Simulation summary

Within HSE12s, a (0001) surface slab of OSc$_{6}$Sn$_{2}$ (~10 Å thick, indexed on the ordered crystal's axes, outermost Sc replaced by Al) is found to have a calculated electronic band gap of 0.00 eV. Within r²SCAN+SOC, tetragonal HfN$_{5}$Y$_{4}$ (space group I4/m) is found to have a calculated electronic band gap of 0.00 eV. A (101) surface slab of AlHf$_{5}$Pb$_{2}$ (approx. thickness 7 Å, Ge instead of the outermost Pb) was studied in HSE, where its calculated electronic band gap equals 0.00 eV. monoclinic AuSbSnTe$_{3}$ (space group P2$_{1}$/m) was studied in mTASK, where its calculated electronic band gap equals 0.68 eV.